First-principles data

Cu2CdSnO4 (#12), +1.5% biaxial strain in the (001) plane
functional: HSEsol
calculated VBM–CBM gap: 1.30 eV

Cr2OTeCl2 (#25)
functional: rev-vdW-DF2
E_f: -0.83 eV atom⁻¹

V2SeS (C2/m)
functional: PET-MAD-S 1.6 (machine-learned potential)
E_f: -0.84 eV atom⁻¹

Mg4Ga2O7 (#194), at 4 GPa
functional: r2SCAN+rVV10
hole eff. mass (directional harmonic avg.): 2.613 m_0

InGaAsBi (Pmm2)
functional: PET-OMAD-S (machine-learned potential)
G_VRH: 18.17 GPa
aggregate Young's modulus Y (VRH): 48.09 GPa

In2Au2O3S3 (#5), +1% biaxial strain in the (100) plane
functional: PBE+D3(BJ)
calculated smallest direct gap: 0.850 eV

ordered AlP0.5As0.5 (#160)
functional: DFT-PBEsol
electron band mass: 0.32 m_0

ordered In0.5Ga0.5AlO3 (#164)
functional: MACE-MPA-0 (machine-learned potential)
E_f: -2.47 eV atom⁻¹

PbCl2-type calcium fluoride
functional: DFT-PBE
lowest zone-center optical phonon frequency (negative if imaginary): 80.67 1/cm

TaNbCSi (#160)
functional: DFT (LDA)
E_f: -0.49 eV atom⁻¹

InBNP (#160)
functional: DFT-PBEsol
calculated VBM–CBM gap: 0.00 eV

In2GaAl3N6 (#8), -0.75% biaxial strain in the (001) plane
functional: DFT-PBEsol
atomic volume: 12.0 A^3/atom